Computed values

r2SCAN+rVV10 predicts that a (001)-oriented YCrS3 surface (space group #62) has a surface energy of 1.1 J/m2. r2SCAN+D4 predicts that GeSb4Te4 (space group #164) has a shear modulus of 23 GPa and a Young's modulus of 57 GPa. DFT-r2SCAN predicts that CaV2P2 (space group #139) has a density of 3.99 g/cm³, a cohesive energy of 4.61 eV/atom and a states at Fermi level of 0.466 per eV per atom. a fit to the RPA's screening (on r2SCAN's bands) predicts that LiSrP (space group P63/mmc) has an inverse range of the screening of 1.19 Å⁻¹. r2SCAN+rVV10 predicts that Hf3P2S3 (space group P3m1) has a volume of 20 Å³/atom. DFT-r2SCAN predicts that NaBaAlWO6 (space group #186) has a bulk modulus of 122 GPa. DFT-r2SCAN predicts that Sb2TeO8 (space group #14) (without spin polarization) has a theoretical band gap of 1.4 eV. r2SCAN+rVV10 predicts that Sr6Sn2NF (space group #225) has a density of 4.72 g/cm³, an energy above competing phases of -46 meV/atom and a cohesive energy of 3.81 eV/atom. DFT-r2SCAN gives VTlH (space group P21/m) a volume of 15 Å³/atom. r2SCAN+D4 predicts that Bi2Sb2Se2S (space group #166) (remark: without spin-orbit coupling) has a theoretical band gap of 0.0 eV. DFT-r2SCAN gives MnRu3Si4 (space group P21) (remark: the magnetic order is undecided) a largest atomic moment of 2.87 μB, a size of the spin polarisation at Fermi level of 59 % and a lead of parallel spins over the best other order of 0.0 meV per magnetic atom. PBEsol+DMFT at 600 K with a fixed double counting gives Ti3MoMn6Al2 (space group #156) (double counting: fixed, bands: pbesol, kelvin: 600) a magnetic ions' share of the states at the poorer edge of the gap by DMFT, taken as 0 if there is no gap or a wide band sets it of 0.00 %.